First-principles data

Al6Si5 (space group R-3c) | PBEsol (remark: without LO-TO splitting) | highest Γ-point phonon frequency 433 1/cm
tetragonal perovskite KNbO3, +1% biaxial strain in the (110) plane | HSE06 | strain along the (110) plane normal -0.586 %